First-principles data

BiSn5Mg6(001) surface (space group Immm, #71), 7.2 Å film by r²SCAN+D3(BJ) (remark: doubtful) => work function 4.00 eV
La3Sb(311) surface (space group Pm-3m, #221), 8.9 Å film by DFT-PBEsol => work function 2.85 eV